{"formula": "rhombohedral ordered Cd0.75Zn0.25S0.25Te0.75", "sg": "R3m", "case": "(11-20) surface plane, 4.4 Å film", "xc": "r2SCAN+D3(BJ)-ATM+SOC", "remark": "doubtful: it includes the strain energy of another functional's geometry", "surface energy [J/m²]": 0.31}
{"formula": "monoclinic Ca2AlBiO6", "sg": "P21/c", "case": "(0 1 0) surface plane, 5.6 Å film", "xc": "HSE06", "surface energy [J/m²]": 1.07}
{"formula": "Co5Te6", "sg": "R-3", "case": "(10-11) surface, 10.8 Å film", "xc": "MACE-MPA-0 (machine-learned potential)", "surface energy [J/m²]": 0.51}
{"formula": "tetragonal HfRh2Al5", "sg": "I4/mmm", "case": "(1 0 0) surface plane, 10.1 Å film", "xc": "optPBE-vdW", "remark": "doubtful: it includes the strain energy of another functional's geometry", "surface energy [J/m²]": 1.85}
{"formula": "rhombohedral Co3Al4", "sg": "R3m", "case": "(11-20) surface plane, 4.1 Å film", "xc": "HISS", "remark": "doubtful: it includes the strain energy of another functional's geometry", "surface energy [J/m²]": 1.46}
{"formula": "trigonal SrAlSiH", "sg": "P3m1", "case": "(11-20) surface plane, 16.8 Å film", "xc": "HSE06", "surface energy [J/m²]": 0.97}
{"formula": "MnPt3Sb8", "sg": "R-3", "case": "(0001) surface, 11.1 Å film", "xc": "HSE06", "remark": "not the ground state; doubtful: it includes the strain energy of another functional's geometry", "surface energy [J/m²]": 1.07}
{"formula": "cubic LiScIrSb", "sg": "F-43m", "case": "(1 1 0) surface plane, 11.3 Å film", "xc": "vdW-DF3-opt2", "remark": "doubtful: it includes the strain energy of another functional's geometry", "surface energy [J/m²]": 1.25}
{"formula": "tetragonal Rh2Zn", "sg": "I4/mmm", "case": "(0 0 1) surface plane, 21.9 Å film", "xc": "r2SCAN", "surface energy [J/m²]": 2.76}
{"formula": "YCu2Ga2", "sg": "P4/nmm", "case": "(100) surface, 6.1 Å film", "xc": "mBEEF", "remark": "doubtful: it includes the strain energy of another functional's geometry", "surface energy [J/m²]": 1.42}
{"formula": "triclinic CuClI", "sg": "P-1", "case": "(1 0 0) surface plane, 8.1 Å film", "xc": "HSE06", "remark": "doubtful: it includes the strain energy of another functional's geometry", "surface energy [J/m²]": 0.24}
{"formula": "rock-salt indium monoselenide", "sg": "Fm-3m", "case": "(0 0 1) surface plane, 8.7 Å film", "xc": "r2SCAN+SOC", "surface energy [J/m²]": 0.26}
{"formula": "hcp barium", "sg": "P63/mmc", "case": "(10-10) surface plane, 11.3 Å film", "xc": "r2SCAN", "surface energy [J/m²]": 0.34}
{"formula": "monoclinic Rb2ZnAsH", "sg": "P21/m", "case": "(0 1 0) surface plane, 8.4 Å film", "xc": "HSE12s", "remark": "doubtful: it includes the strain energy of another functional's geometry", "surface energy [J/m²]": 0.42}
{"formula": "tetragonal potassium borohydride", "sg": "P42/nmc", "case": "(1 0 0) surface plane, 9.3 Å film", "xc": "LDA", "remark": "doubtful: it includes the strain energy of another functional's geometry", "surface energy [J/m²]": 0.28}
{"formula": "Mg2Sc2Ir4B", "sg": "I4/mmm", "case": "(101) surface, 4.7 Å film", "xc": "HSE06", "remark": "doubtful: it includes the strain energy of another functional's geometry", "surface energy [J/m²]": 1.78}
{"formula": "orthorhombic Nb3B4", "sg": "Immm", "case": "(0 1 0) surface plane, 6.6 Å film", "xc": "PET-OMAD-S (machine-learned potential)", "surface energy [J/m²]": 3.54}
{"formula": "orthorhombic Hf3Zr6N", "sg": "Cmc21", "case": "(1 1 0) surface plane, 8.3 Å film", "xc": "HSE06", "remark": "doubtful: it includes the strain energy of another functional's geometry", "surface energy [J/m²]": 1.92}
{"formula": "tetragonal Pd8Cu", "sg": "I4/mmm", "case": "(1 1 0) surface plane, 5.8 Å film", "xc": "PET-OMat-S (machine-learned potential)", "surface energy [J/m²]": 1.47}
{"formula": "orthorhombic Pd3Sb2", "sg": "Ibam", "case": "(0 1 0) surface plane, 16.3 Å film", "xc": "HSE06", "remark": "doubtful: it includes the strain energy of another functional's geometry", "surface energy [J/m²]": 0.59}
{"formula": "RhCo2Al3", "sg": "P4/mmm", "case": "(110) surface, 6.1 Å film", "xc": "HSE06", "remark": "doubtful: it includes the strain energy of another functional's geometry", "surface energy [J/m²]": 2.05}
{"formula": "tetragonal AgBGeO4", "sg": "I-4", "case": "(1 0 0) surface plane, 12.1 Å film", "xc": "optB86b-vdW", "remark": "doubtful: it includes the strain energy of another functional's geometry", "surface energy [J/m²]": 1.40}
{"formula": "tetragonal SrLaNiO4", "sg": "I4mm", "case": "(1 0 0) surface plane, 5.7 Å film", "xc": "PBEsol", "remark": "doubtful", "surface energy [J/m²]": 1.30}
{"formula": "orthorhombic cadmium telluride", "sg": "Pbca", "case": "(1 1 0) surface plane, 9.0 Å film", "xc": "r2SCAN+rVV10", "surface energy [J/m²]": 0.39}
{"formula": "orthorhombic SrIrIn2", "sg": "Cmcm", "case": "(0 0 1) surface plane, 12.1 Å film", "xc": "r2SCAN+SOC", "remark": "doubtful: it includes the strain energy of another functional's geometry", "surface energy [J/m²]": 0.94}
{"formula": "rhombohedral ordered In0.25Al0.75As0.5Sb0.5", "sg": "R3m", "case": "(11-20) surface plane, 4.3 Å film", "xc": "LDA", "remark": "doubtful: it includes the strain energy of another functional's geometry", "surface energy [J/m²]": 0.59}
{"formula": "tetragonal Mg5Zn", "sg": "P4/mmm", "case": "(1 1 0) surface plane, 4.5 Å film", "xc": "r2SCAN", "surface energy [J/m²]": 0.79}
{"formula": "monoclinic tungsten diphosphide", "case": "(0 1 0) surface plane, 6.3 Å film", "xc": "HSE06", "remark": "doubtful: it includes the strain energy of another functional's geometry", "surface energy [J/m²]": 2.02}
{"formula": "Pd8Cu2In", "sg": "C2/m", "case": "(100) surface, 13.2 Å film", "xc": "HSE06", "remark": "doubtful: it includes the strain energy of another functional's geometry", "surface energy [J/m²]": 1.53}
{"formula": "Ag2In3Sn2", "sg": "C2/m", "case": "(110) surface, 8.4 Å film", "xc": "HSEsol+SOC", "remark": "doubtful: it includes the strain energy of another functional's geometry", "surface energy [J/m²]": 0.41}
{"formula": "trigonal ordered Cs0.5K0.5CdP", "sg": "P-3m1", "case": "(11-20) surface plane, 4.4 Å film", "xc": "PBEsol", "surface energy [J/m²]": 0.39}
{"formula": "FeCo5", "sg": "P4/mmm", "case": "(110) surface, 5.2 Å film", "xc": "PET-OMat-S (machine-learned potential)", "surface energy [J/m²]": 2.60}